First-principles data

Hf$_2$S (space group P6$_3$/mmc), boron dopant on a sulfur site, substituted fraction x = 1/8 by HSE06 -> density of states within about 0.4 eV of the Fermi level 0.242 states/eV per atom
VRbOBr$_4$ (space group C2), neutral hydrogen interstitial, 28-atom host supercell by HSE06+D3(BJ) -> calculated widest gap near the Fermi level 1.731 eV, calculated gap between filled and empty levels 1.731 eV, net spin moment of the cell 1 μB
HfTiZnGa (space group I-4m2) by r²SCAN -> density of states within about 0.2 eV of the Fermi level 0.734 states/eV per atom, mean Fermi velocity 3.436 10⁵ m/s
Au$_3$Ba$_2$(10$\bar{1}$1) (space group R$\bar{3}$m), slab thickness = 12.2 Å by HSE06 -> calculated band gap 0.00 eV
PtRb$_2$As$_2$(100) (space group Cmcm), slab thickness = 9.9 Å by r²SCAN -> surface energy 0.35 J/m²
HfCa$_5$SrO$_8$ (space group Immm) by GGA-PBEsol -> bulk modulus 105 GPa
MnV$_2$Ti$_2$ (space group Fmmm) by PET-OMat-S (machine-learned potential) -> volume 14.1 Å³ per atom
Al$_3$Ga$_4$Sb$_7$ (space group P1), silicon dopant on an aluminum site (site 1 of 2), substituted fraction x = 1/6 by r²SCAN -> lattice constant a 6.164 Å, lattice constant b 7.515 Å, lattice constant c 9.764 Å, mean distance from the doped site to its 4 nearest neighbours 2.643 Å, change in volume per atom 0.630 %
C$_2$N$_2$H$_5$Cl (space group Cmc2$_1$) by rVV10 (remark: doubtful) -> hole mass (harmonic mean over directions) 5.444 m_e
Li3PSSe3 (space group Cm) by r²SCAN -> hole mass (harmonic mean over directions) 1.114 m_e
Cu9Al2In (space group Immm) by vdW-DF3-opt2 (remark: doubtful: it includes the strain energy of another functional's geometry) -> energy of mixing from Cu3Al and Cu3In in the Fm-3m structure 1.666 meV/atom
TaZr$_2$Ge$_6$ (space group C222) by PET-MAD-S 1.6 (machine-learned potential) -> shear modulus (Hill average) 78.20 GPa, Young's modulus (Hill average) 191.0 GPa, Poisson's ratio (Hill average) 0.221, longitudinal speed of sound in a polycrystal 5.086 km/s, transverse speed of sound in a polycrystal 3.043 km/s, elastic Debye temperature 386.4 K
Y2LuScO6 (space group P-6m2), (11-20) surface, 5.4 Å film by GGA-PBEsol -> calculated band gap 2.52 eV
Au$_6$CuPd (space group I4/mmm) by GGA-PBEsol (remark: doubtful: it relaxed to a cell whose proportions differ from the given one's by over 8%) -> volume 16.0 Å³ per atom
Rh2P2SeS (space group P21) by AM05 (remark: doubtful: it includes the strain energy of another functional's geometry) -> energy of formation -0.72 eV per atom
BaCaAu2 (space group P4/mmm), (110) surface, 10.6 Å film by r²SCAN (remark: doubtful) -> density of states within about 0.2 eV of the Fermi level 0.674 states/eV per atom
InCu$_2$Pt$_3$(010) (space group Cmmm), slab thickness = 6.0 Å by GGA-PBEsol -> density of states within about 0.2 eV of the Fermi level 0.457 states/eV per atom
ZnRu$_2$La$_2$ (space group Immm) by BEEF-vdW -> density of states within about 0.4 eV of the Fermi level 0.766 states/eV per atom
SnRh$_2$ (space group Pnma) by SCAN (remark: doubtful: it includes the strain energy of another functional's geometry) -> energy of formation -0.35 eV per atom
ordered CdS0.25Se0.25Te0.5 (space group I-42m), S-site Bi (Bi_{S}), site fraction 1/4 by r²SCAN -> lattice constant a 6.301 Å, lattice constant c 12.77 Å, mean distance from the doped site to its 4 nearest neighbours 2.837 Å, change in volume per atom 2.259 %
Sn$_5$Ag$_6$Ca$_3$Si (space group Fmm2) by HISS (remark: doubtful: it includes the strain energy of another functional's geometry) -> energy of mixing from CaAg2Si2 and CaAg2Sn2 in the I4/mmm structure 12.54 meV/atom
Rh$_2$SrP$_2$ (space group P3$_2$21), ruthenium dopant on a rhodium site (site 2 of 2), substituted fraction x = 1/12 by r²SCAN -> substitution energy 0.48 eV
WZnBa$_2$O$_6$ (space group Fm$\bar{3}$m), tantalum dopant on a tungsten site, substituted fraction x = 1/4 by LDA (remark: doubtful) -> net spin moment of the cell 1 μB
Al$_3$PtRu$_2$(101) (space group P4/mmm), slab thickness = 11.4 Å by r2SCAN+SOC -> work function 3.91 eV